Simulation summary

Calculations on hexagonal dipalladium silicide (space group P-62m) with rev-vdW-DF2 yield a shortest Pd-Pd distance of 2.826 Å and a shortest Pd-Si distance of 2.422 Å.